DFT results

Task: estimate the rev-vdW-DF2 result for VSn2TaTe8 [No. 10].
Answer: total magnetic moment per atom 0.07 μB per atom

Q: What does LDA+U give for the (11-20) face of NaFeO6I [No. 149] (film thickness 10.0 Å)?
A: The total magnetic moment per atom is 0.44 μB per atom.

Task: estimate the DFT (r2SCAN) result for Ru2AgCuNi2 [No. 6].
Answer: total magnetic moment per atom 0.73 μB per atom

Task: estimate the DFT (PBEsol) result for a (001) surface slab of ErTiGe (approximately 8 Å thick).
Answer: total magnetic moment per atom 0.93 μB per atom

Task: estimate the DFT (PBEsol) result for the (010) surface of Ag2Cr2SiS6 [C2/m] (5.1 Å film) (remark: not the ground state).
Answer: total magnetic moment per atom 0.55 μB per atom

Q: What does DFT (r2SCAN) give for the (010) face of double perovskite La2ZnRhO6 (film thickness 11.3 Å)?
A: The total magnetic moment per atom is 0.10 μB per atom.

Q: What does MGGAC give for the (100) face of CsCo2P2 [No. 139] (film thickness 7.3 Å)?
A: The total magnetic moment per atom is 0.22 μB per atom.

Q: What does DFT (PBEsol) give for K2NaLi3Ni2O4 [No. 21]?
A: The total magnetic moment per atom is 0.17 μB per atom.

Q: What does DFT (PBEsol) give for a (100) surface slab of Hf4Fe (approximately 12 Å thick)?
A: The total magnetic moment per atom is 0.00 μB per atom.

Q: What does AM05 give for ScIn2CrO6 [R3]?
A: The total magnetic moment per atom is 0.30 μB per atom.

Q: What does PBEsol+SOC give for the (110) face of TiVZn4 [No. 123] (film thickness 3.8 Å)?
A: The total magnetic moment per atom is 0.24 μB per atom.

Q: What does DFT (LDA) give for the (110) face of VPd2Cu [No. 123] (film thickness 3.8 Å)?
A: The total magnetic moment per atom is 0.53 μB per atom.

Task: estimate the TM result for NpOS [No. 129].
Answer: total magnetic moment per atom 1.00 μB per atom

Q: What does DFT (r2SCAN) give for RbNdS2 [No. 166]?
A: The total magnetic moment per atom is 0.75 μB per atom.

Task: estimate the v2-sregTM result for EuOBr [No. 129].
Answer: total magnetic moment per atom 2.00 μB per atom

Q: What does DFT (LDA) give for Ni?
A: The total magnetic moment per atom is 0.58 μB per atom.
As measured, Ni (Fm-3m) has a saturation moment per atom of 0.606 μB (extrapolated to 0 K).

Q: What does rev-vdW-DF2+U give for a nanosheet of UO2Br [No. 63] (1L nanosheet)?
A: The total magnetic moment per atom is 0.25 μB per atom.

Task: estimate the optPBE-vdW result for the (110) face of TaRhCoZn [No. 216] (film thickness 8.5 Å).
Answer: total magnetic moment per atom 0.00 μB per atom

Task: estimate the DFT (PBEsol) result for the (10-10) face of Rb2LiCrI6 [No. 164] (film thickness 20.5 Å).
Answer: total magnetic moment per atom 0.30 μB per atom

Q: What does optPBE-vdW give for a (11-20) film of KIrF6 (about 8 Å thick (on the ordered crystal's own axes), with Cl for the outermost F)?
A: The total magnetic moment per atom is 0.25 μB per atom.

Task: estimate the DFT (LDA) result for the (110) face of Ti2CoPd [No. 123] (film thickness 9.9 Å).
Answer: total magnetic moment per atom 0.00 μB per atom

Q: What does rev-vdW-DF2 give for V2Mo2S4TeSe3 [No. 6]?
A: The total magnetic moment per atom is 0.13 μB per atom.

Q: What does DFT (r2SCAN) give for CoCu2 [No. 139]?
A: The total magnetic moment per atom is 0.58 μB per atom.

Task: estimate the HISS result for the (110) surface of ZrMoO4 [I41/amd] (3.5 Å film).
Answer: total magnetic moment per atom 0.33 μB per atom